First-principles data

r2SCAN gives the In-Ni pair (In on Ag's site and Ni on Ag's site) in Ag (space group Fm-3m) (108-site supercell, 4.12 Å apart, on lattice sites 4.11 Å apart, sharing 4 host neighbours) a relaxation volume change ΔV_rel on pairing of 0.7 Å3, a greatest distance moved by a host atom of 0.07 Å, an In Bader charge of 0.48 e, a minimum In-Ag distance of 2.92 Å, a distance of the indium atom from its nominal lattice position of 0.01 Å and a Ni Bader charge of 0.06 e.
r2SCAN predicts that the substitutional-interstitial Ti-H pair (Ti on the Rh site) in Rh (space group Fm-3m, No. 225) (108-site cell, d_pair = 2.07 Å, 4 host neighbors in common, CN(H–Rh) = 5) has a relaxation volume change ΔV_rel on pairing of -0.2 Å3, a greatest distance moved by a host atom of 0.06 Å, a Ti Bader charge of 1.53 e, a minimum Ti-Rh distance of 2.64 Å, a distance of the titanium atom from its nominal lattice position of 0.07 Å and a H Bader charge of -0.14 e.
r2SCAN gives the substitutional-interstitial Ag-O pair (Ag on the Mo site) in Mo (space group Im-3m, No. 229) (108-site cell, d_pair = 2.61 Å, 2 host neighbors in common, CN(O–Mo) = 5) a relaxation volume change ΔV_rel on pairing of 0.4 Å3, a greatest distance moved by a host atom of 0.34 Å, an Ag Bader charge of -0.50 e, a minimum Ag-Mo distance of 2.74 Å, a distance of the silver atom from its nominal lattice position of 0.09 Å and an O Bader charge of -1.24 e.
r2SCAN gives the C_Ni–C_Ni pair (both C atoms off-center) in NiSi (space group Pnma, No. 62) (MnP-type lattice, supercell with 96 lattice sites, relaxed separation 3.23 Å, nominal site separation 3.34 Å, bridged by 1 host atom, 4 Si and 1 Ni in the coordination shell of each C) a relaxation volume change ΔV_rel on pairing of 1.8 Å3, a greatest distance moved by a host atom of 0.62 Å, a C Bader charge of -2.54 e, a minimum C-Si distance of 1.88 Å and a distance of the carbon atom from its nominal lattice position of 0.93 Å.